Computed values

1. polar orthorhombic (Pca21) ZrO2 with Y on 6.25% of the cation sites, compensating vacancies on 1.56% of the O sites and uncompensated vacancies on 1.56% of the O sites, stress-free, one quasi-random Zr30Y2O62 cell, uniform polarization reversal with oxygen crossing the cation planes, through Pbcm: PBEsol (remark: not checked against measurements) energy barrier to polarisation reversal, ΔE_b 131.7 meV per formula unit, ΔE between final and initial polarization states, E_final − E_initial, with dopants kept on their original sites 10.0 meV per formula unit, half the switched polarization along c 66.7 μC cm⁻²
2. wurtzite AlN containing 16.7 at.% lanthanum relative to total cations, (0001) film, +1% biaxial strain, one Al40La8N48 SQS, lowest-barrier unconstrained switching path found, 48 f.u.: HSE06 on r2SCAN+rVV10 geometries (remark: not checked against measurements) energy barrier to polarisation reversal, ΔE_b 42.7 meV per formula unit
3. charge-compensated Ga/Sc co-doped polar orthorhombic ZrO2 (Pca2_1) with Ga on 6.25% and Sc on 6.25% of cation sites and vacancies on 3.12% of O sites, all stresses relaxed to zero, one SQS model Zr28Ga2Sc2O62, homogeneous (not domain-wall) switching with polar and spacer layers swapped: HSE06 on r2SCAN+rVV10 geometries (remark: not checked against measurements; the polar phase is strongly distorted) energy barrier to polarisation reversal, ΔE_b 47.8 meV per formula unit
4. Ga-doped polar orthorhombic Hf0.5Zr0.5O2 (Pca2₁) with Ga on 6.25% of cation sites and charge-compensating vacancies on 1.56% of O sites, (001) film, -3% biaxial strain, one Hf15Zr15Ga2O63 SQS, lowest-barrier unconstrained switching path found, 32 f.u.: r²SCAN (remark: not checked against measurements; the path passes a structure below both polar states) energy barrier to polarisation reversal, ΔE_b 28.9 meV per formula unit
5. wurtzite GaN containing 4.17 at.% boron relative to total cations, (0001) film, 0% biaxial strain, one Ga46B2N48 SQS, lowest-barrier unconstrained switching path found, 48 f.u.: r²SCAN (remark: not checked against measurements) energy barrier to polarisation reversal, ΔE_b 109.5 meV per formula unit
6. polar orthorhombic (Pca21) ZrO2 with Sr on 3.12% of the cation sites and compensating vacancies on 1.56% of the O sites, (001) film at -2% biaxial strain, one quasi-random Zr31SrO63 cell, lowest unconstrained path found for polarization reversal in 32 formula units: LDA (remark: not checked against measurements; the path passes a structure below both polar states) energy barrier to polarisation reversal, ΔE_b 26.9 meV per formula unit
7. wurtzite GaN containing 25 at.% lutetium relative to total cations, unstressed, one Ga36Lu12N48 SQS, +P to −P along the lowest unconstrained path located, 48 f.u. switched: r2SCAN+rVV10 (remark: not checked against measurements) energy barrier to polarisation reversal, ΔE_b 88.6 meV per formula unit
8. Y-doped polar orthorhombic Hf0.5Zr0.5O2 (Pca2₁) with Y on 6.25% of cation sites and charge-compensating vacancies on 1.56% of O sites, (111)-oriented film at 0% epitaxial strain, biaxial, one Hf15Zr15Y2O63 special quasirandom structure, uniform switching in which polar layers become spacers and vice versa: HSE06 on r2SCAN+rVV10 geometries (remark: not checked against measurements) energy barrier to polarisation reversal, ΔE_b 45.8 meV per formula unit
9. polar orthorhombic Hf0.5Zr0.5O2 with Si substituting for 6.25% of the cations, (001) epitaxial film, biaxial strain of -2%, alloy modelled by one Hf15Zr15Si2O64 SQS, spatially uniform switching via a tetragonal structure: PBEsol (remark: not checked against measurements) energy barrier to polarisation reversal, ΔE_b 49.2 meV per formula unit, ΔE between final and initial polarization states, E_final − E_initial, with dopants kept on their original sites 11.9 meV per formula unit, half the switched polarization along c 51.1 μC cm⁻²
10. Mg-doped polar orthorhombic Hf0.5Zr0.5O2 (Pca2₁) with Mg on 3.12% of cation sites and charge-compensating vacancies on 1.56% of O sites, (111) epitaxial film, biaxial strain of -3%, alloy modelled by one Zr16Hf15MgO63 SQS, spatially uniform switching via a tetragonal structure: LDA (remark: not checked against measurements; the tetragonal structure is no minimum here, so the path may pass by others) energy barrier to polarisation reversal, ΔE_b 26.1 meV per formula unit, ΔE between final and initial polarization states, E_final − E_initial, with dopants kept on their original sites 14.1 meV per formula unit, half the switched polarization along c 54.5 μC cm⁻²
11. polar orthorhombic (Pca21) ZrO2 with Nb on 12.5% of the cation sites and N on 6.25% of the anion sites, stress-free, one quasi-random Zr28Nb4O60N4 cell, uniform polarization reversal with the polar and spacer layers swapping roles: r2SCAN+rVV10 (remark: not checked against measurements) energy barrier to polarisation reversal, ΔE_b 60.6 meV per formula unit, ΔE between final and initial polarization states, E_final − E_initial, with dopants kept on their original sites 30.9 meV per formula unit, half the switched polarization along c 56.2 μC cm⁻²
12. Al-doped polar orthorhombic HfO2 (Pca2₁) with Al on 6.25% of cation sites and charge-compensating vacancies on 1.56% of O sites, (111) epitaxial film, biaxial strain of -1%, alloy modelled by one Hf30Al2O63 SQS, spatially uniform switching via a tetragonal structure: PBEsol (remark: not checked against measurements; the tetragonal structure is distorted) energy barrier to polarisation reversal, ΔE_b 44.0 meV per formula unit, ΔE between final and initial polarization states, E_final − E_initial, with dopants kept on their original sites 31.1 meV per formula unit, half the switched polarization along c 45.9 μC cm⁻²
13. wurtzite Ga0.75Sc0.25N containing 16.7 at.% aluminum relative to total cations, zero stress, single Ga28Sc12Al8N48 SQS, homogeneous polarization switching via the nonpolar h-BN-like phase: r2SCAN+rVV10 (remark: not checked against measurements) energy barrier to polarisation reversal, ΔE_b 237.1 meV per formula unit, ΔE between final and initial polarization states, E_final − E_initial, with dopants kept on their original sites 1.2 meV per formula unit
14. polar o-phase of HfO2 (Pca2₁), (101) thin film, -2% biaxial misfit strain, collective polarization reversal with O²⁻ moving across the cation layers, via space group Pbcm: r²SCAN (remark: not checked against measurements) energy barrier to polarisation reversal, ΔE_b 160.2 meV per formula unit, half the switched polarization along c 68.1 μC cm⁻²
15. polar orthorhombic (Pca21) HfO2 with Ga on 12.5% of the cation sites and Ta on 12.5% of the cation sites, 0 GPa, one Hf24Ga4Ta4O64 quasirandom supercell, spatially uniform +P to −P switching, tetragonal pathway: LDA (remark: not checked against measurements; the tetragonal structure is distorted) energy barrier to polarisation reversal, ΔE_b 27.7 meV per formula unit, ΔE between final and initial polarization states, E_final − E_initial, with dopants kept on their original sites -6.1 meV per formula unit, half the switched polarization along c 49.2 μC cm⁻²
16. Gd-doped polar orthorhombic Hf0.5Zr0.5O2 (Pca2₁) with Gd on 6.25% of cation sites and charge-compensating vacancies on 1.56% of O sites, Hf15Zr15Gd2O63 SQS (one configuration), (001) film strained biaxially by 0%, collective polarization reversal, anions crossing the cation planes, Pbcm-mediated: HSE06 on r2SCAN+rVV10 geometries (remark: not checked against measurements) energy barrier to polarisation reversal, ΔE_b 174.5 meV per formula unit
17. wurtzite Al0.83Sc0.17N with Ga on 50% of the cation sites, stress-free, one quasi-random Ga24Al16Sc8N48 cell, uniform polarization reversal through the layered hexagonal structure: r²SCAN (remark: not checked against measurements) energy barrier to polarisation reversal, ΔE_b 295.7 meV per formula unit, ΔE between final and initial polarization states, E_final − E_initial, with dopants kept on their original sites 1.4 meV per formula unit
18. Ca-doped polar orthorhombic Hf0.5Zr0.5O2 (Pca2₁) with Ca on 3.12% of cation sites and charge-compensating vacancies on 1.56% of O sites, (111) epitaxial film, biaxial strain of -1%, alloy modelled by one Zr16Hf15CaO63 SQS, spatially uniform switching via a tetragonal structure: LDA (remark: not checked against measurements) energy barrier to polarisation reversal, ΔE_b 48.4 meV per formula unit, ΔE between final and initial polarization states, E_final − E_initial, with dopants kept on their original sites 19.9 meV per formula unit, half the switched polarization along c 53.0 μC cm⁻²
19. wurtzite Al0.75Sc0.25N containing 8.33 at.% lanthanum relative to total cations, (0001) film, +2% biaxial strain, one Al32Sc12La4N48 SQS, lowest-barrier unconstrained switching path found, 48 f.u.: r2SCAN+rVV10 (remark: not checked against measurements) energy barrier to polarisation reversal, ΔE_b 50.4 meV per formula unit
20. polar orthorhombic (Pca21) ZrO2, (001) film at +3% biaxial strain, lowest unconstrained path found for polarization reversal in 32 formula units: r2SCAN+rVV10 (remark: not checked against measurements; the path passes a structure below both polar states; its saddle is one of uniform reversal) energy barrier to polarisation reversal, ΔE_b 10.0 meV per formula unit
21. polar orthorhombic (Pca21) HfO2 with Al on 6.25% of the cation sites, Ti on 3.12% of the cation sites and compensating vacancies on 1.56% of the O sites, stress-free, one quasi-random Hf29Al2TiO63 cell, lowest unconstrained path found for polarization reversal in 32 formula units: LDA (remark: not checked against measurements; the saddle is unconfirmed) energy barrier to polarisation reversal, ΔE_b 35.9 meV per formula unit
22. polar orthorhombic ZrO2 with Ce substituting for 6.25% of the cations, (111) film, 0% biaxial strain, one Zr30Ce2O64 SQS, lowest-barrier unconstrained switching path found, 32 f.u.: r²SCAN (remark: not checked against measurements) energy barrier to polarisation reversal, ΔE_b 30.5 meV per formula unit
23. Mg-doped polar orthorhombic ZrO2 (Pca2₁) with Mg on 6.25% of cation sites and charge-compensating vacancies on 3.12% of O sites, unstressed, one Zr30Mg2O62 SQS, +P to −P along the lowest unconstrained path located, 32 f.u. switched: HSE06 on r2SCAN+rVV10 geometries (remark: not checked against measurements) energy barrier to polarisation reversal, ΔE_b 11.0 meV per formula unit
24. wurtzite GaN containing 20.8 at.% scandium relative to total cations, unstressed, one Ga38Sc10N48 SQS, +P to −P along the lowest unconstrained path located, 48 f.u. switched: r²SCAN (remark: not checked against measurements) energy barrier to polarisation reversal, ΔE_b 92.6 meV per formula unit